Simulation summary

gaseous Al(nPr)Cl2, name: dichloro(propyl)aluminium | r2SCAN-D4//ωB97X-D3(BJ) (remark: not checked against measurements) | AEA: 0.98 eV | vertical photodetachment energy of the anion: 2.02 eV
gaseous W(iPr)Cl5, name: pentachloro(isopropyl)tungsten | ωB97M-V//ωB97X-D3(BJ) (remark: not checked against measurements; far from the other functionals) | AEA: 3.90 eV | vertical photodetachment energy of the anion: 4.16 eV